r²SCAN+rVV10 with HSE06 band edges predicts that H at an interstitial site (H_i) in smirnite (Bi2O2(TeO3)) has a (−/+) thermodynamic transition level above the valence band edge of 2.90 eV and a (−/+) thermodynamic transition level below the conduction band edge of 0.24 eV. r²SCAN gives the (0001) facet of rhombohedral BaAg6F12 (R-3m, #166) (BaAg6F12-terminated, with BaAg6F12 beneath) a Ba surface-atom displacement along the outward normal, referenced to the slab center of -0.15 Å. r²SCAN with HSE06 band edges predicts that antisite Ca on the In sublattice (Ca_In) in garnet-type Ca3In2Si3O12 has a zero-phonon line for electron capture in charge state 0 of 4.19 eV, a relaxation energy for electron capture in charge state 0 of 1.36 eV, a mean energy of the phonons coupled to electron capture by a center of charge 0 of 66 meV, a lower bound on the Huang–Rhys factor S for electron capture in charge state 0 of 20.5, a classical barrier for electron capture by multiphonon emission at a center of charge 0 of 1.48 eV and a luminescence band maximum for radiative capture of an electron by the defect with charge 0 of 2.84 eV. HSE predicts that the (010) facet of monoclinic Sr2Zn2As3 (C2/m, #12) (Sr2Zn2As3-terminated, with Sr2Zn2As3 beneath, from the bulk band edges) has an E_vac − E_VBM of 3.4 eV. HSE predicts that the (11-1) facet of monoclinic FeRuO4 (P2_1/c, #14) (terminated by 0.75 O (out of O), with FeRuO2 beneath, from the bulk band edges) has a conduction band minimum below the vacuum level of 5.8 eV. HSE gives a vacancy of La next to interstitial H in hexagonal La2O3 (P-3m1) (remark: the host may rearrange around v_La–H_i(+1); the host may rearrange around v_La(0)) a binding energy for (v_La-H_i)[+] formed from v_La[0] + H_i[+] (positive means attraction) of 1.08 eV. r²SCAN+U+rVV10 predicts that Cd3MnCl8 (R-3m) has an energy above the hull (EAH) of 3 meV per atom and a mass density of 3.86 g/cm³. PBE0 predicts that the In-Li pair (In_Zn–Li_Zn) in wurtzite ZnO (P6_3mc, #186) (remark: Li_Zn probably holds its hole too weakly here) has a binding energy for (In_Zn-Li_Zn)[0] formed from In_Zn[+] + Li_Zn[−] (positive means attraction) of 0.56 eV. r²SCAN+rVV10 predicts that the (10-1) facet of monoclinic BaAuScTe3 (P2_1/m, #11) (Ba-terminated, with Te beneath) has an isotropic part of the surface stress tensor (positive for tension) of -0.4 N/m. r²SCAN with HSE06 band edges gives Mn on Si's site in Si2ON2 (Cmc21) (remark: further charges may be stable) a zero-phonon line for electron capture in charge state 0 of 3.94 eV, a relaxation energy for electron capture in charge state 0 of 0.92 eV, a mean energy of the phonons coupled to electron capture by a center of charge 0 of 104 meV, a lower bound on the Huang–Rhys factor S for electron capture in charge state 0 of 8.9, a classical barrier for electron capture by multiphonon emission at a center of charge 0 of 2.47 eV and a luminescence band maximum for radiative capture of an electron by the defect with charge 0 of 3.02 eV. r²SCAN predicts that the (001) facet of beta-ZnP2 (ZnP-terminated, with ZnP and P beneath, from the bulk band edges) has an E_vac − E_VBM of 4.8 eV. r²SCAN predicts that the (111) facet of tetragonal BaNiS2 (P4/nmm, #129) (Ni-terminated, with Ba beneath) has a site-projected magnetic moment of the outermost Ni atoms of 0.01 Bohr magnetons. HSE gives Si on Zr's site next to Ta on Zr's site in monoclinic ZrO2 (P21/c) (remark: shallow levels aren't counted) a max. stable charge state of 2 e. HSE predicts that the Cl-Mg pair (Cl_O–Mg_Cu) in cuprite Cu2O (remark: Cl_O–Mg_Cu(0) can rearrange into a lower defect; Cl_O–Mg_Cu can rearrange into a lower defect) has a (0/+) thermodynamic transition level above the valence band edge of 0.74 eV, a (0/+) thermodynamic transition level below the conduction band edge of 1.29 eV, a (−/0) thermodynamic transition level above the valence band edge of 1.76 eV and a (−/0) thermodynamic transition level below the conduction band edge of 0.27 eV. HSE predicts that a F-for-O substitution (F_O) in monoclinic Sn(SeO3)2 (P2_1/c, #14) (at (0.28, 0.16, 0.2) on a 4e lattice site) has a (0/+) thermodynamic transition level above the valence band edge of 2.52 eV, a (0/+) thermodynamic transition level below the conduction band edge of 2.44 eV, a (−/0) thermodynamic transition level above the valence band edge of 3.74 eV and a (−/0) thermodynamic transition level below the conduction band edge of 1.21 eV. r²SCAN gives the (110) surface of PrOs4B4 (P42/n) (ending in half a plane of Pr over B) a surface energy of 2.2 J/m2. HSE predicts that the (110) facet of orthorhombic BaNb2O6 (C222_1, #20) (terminated by 2 O, with Ba beneath, from the bulk band edges) has an E_vac − E_VBM of 7.2 eV. HSE predicts that tetragonal SnF4 (I4/mmm, #139) has a calculated bandgap in the monolayer limit of 6.58 eV. HSE predicts that the (010) surface of Sr2SnS5 (P21212) (ending in S over SrS, from the bulk band edges) has a conduction band minimum below the vacuum level of 4.0 eV. r²SCAN predicts that the (10-11) facet of rhombohedral Mg4PdAu3 (R-3m, #166) (terminated by a half layer of Au, with Mg, Au, Mg and Pd beneath) has a vacuum work function of 3.9 eV. r²SCAN+rVV10 with HSE06 band edges gives a Li-for-Cu substitution (Li_Cu) in orthorhombic CuC2N3 (Cmcm, #63) (atomic chemical potentials pinned by the products of host decomposition) (remark: Its formation energy is below zero at every Fermi level, so either the crystal takes up this defect in bulk, or a competing phase that would limit it isn't listed) a defect formation energy at the valence band maximum (q = +1) of -0.59 eV and a defect formation energy at the valence band maximum (q = 0) of -0.23 eV. HSE predicts that Sn on In's site in InN (F-43m) (remark: further charges may be stable) has a (0/+) thermodynamic transition level above the valence band edge of 0.47 eV and a (0/+) thermodynamic transition level below the conduction band edge of 0.00 eV. r²SCAN with HSE06 band edges gives F on O's site in SrMgB2O5 (P21/c) (site 4e at 0.13 0.18 0.88, in the growth that favours it most) a midgap formation energy of 0.90 eV. r²SCAN+rVV10 with HSE06 band edges predicts that a missing N atom (v_N) in tetragonal ThNI (P4/nmm, #129) (remark: further charges may be stable) has a ZPL position for hole capture by a center of charge +1 of 2.01 eV, a relaxation energy for hole capture in charge state +1 of 0.44 eV, an avg. phonon energy (h⁺ capture at q = +1) of 46 meV, a Huang–Rhys factor S (lower bound, hole capture, q = +1) of 9.6, a classical barrier ΔE_b for non-radiative hole capture in the +1 charge state of 1.39 eV and a free-to-bound emission peak (radiative hole capture, initial q = +1) of 1.57 eV.